First-principles data

| Formula | Symmetry | Method | Remark | Result |
|---|---|---|---|---|
| trigonal AgLaCs2I6 | P-3m1 | optB88-vdW | - | hole effective mass (harmonic mean over directions) 1.095 m₀ |
| Fr2Cs3RbH6 | Cm | r²SCAN | doubtful | hole effective mass (harmonic mean over directions) 0.755 m₀ |
| Mg2In2S3Te2 | P-3m1 | r2SCAN+D3(BJ) | - | hole effective mass (harmonic mean over directions) 0.299 m₀ |
| rhombohedral Mg3Ba3SbAs2H3 | R3 | N12 | - | hole effective mass (harmonic mean over directions) 0.556 m₀ |
| GdGeO | C2/m | HSE06 | - | hole effective mass (harmonic mean over directions) 0.779 m₀; max. atomic spin moment m_s 6.942 μ_B |
| rhombohedral Zn2CdMgTe4 | R3m | r2SCAN+D3(BJ)-ATM | - | hole effective mass (harmonic mean over directions) 0.309 m₀ |
| monoclinic SnCu4SiS6 | Cm | r²SCAN | doubtful | hole effective mass (harmonic mean over directions) 0.913 m₀ |
| NaAlSbH | P63mc | PBEsol | - | hole effective mass (harmonic mean over directions) 0.264 m₀; Voigt–Reuss–Hill shear modulus 18.74 GPa; Young's modulus E in the Hill approximation 46.19 GPa; second-order elastic constant C11 75.34 GPa; second-order elastic constant C12 24.31 GPa |
| rhombohedral MgCd3STe3 | R3m | PBEsol | - | hole effective mass (harmonic mean over directions) 0.190 m₀; Voigt–Reuss–Hill shear modulus 13.59 GPa; Young's modulus E in the Hill approximation 36.86 GPa; second-order elastic constant C11 64.65 GPa; second-order elastic constant C12 32.65 GPa |
| K2NaRbAg2Bi2 | Pm | BLYP | - | hole effective mass (harmonic mean over directions) 1.491 m₀; mixing energy relative to K3RbAg2Bi2 and Na3RbAg2Bi2 in the Pm structure 2.470 meV/atom |
| monoclinic ZnCaSrTeO6 | Cm | PBEsol | doubtful | hole effective mass (harmonic mean over directions) 1.299 m₀ |
| triclinic TiHf2Se4S2 | P-1 | HSE03 | - | hole effective mass (harmonic mean over directions) 0.305 m₀ |